First-principles data

| Crystal | Symmetry | Theory | Result |
|---|---|---|---|
| orthorhombic Co3NbTi4 | Pmmm | r2SCAN meta-GGA | elastic stiffness C44 63.8 GPa; elastic stiffness C55 72.1 GPa; elastic stiffness C66 66.8 GPa |
| monoclinic Ni4MnV | C2/m | r2SCAN meta-GGA | bulk elastic modulus 181 GPa |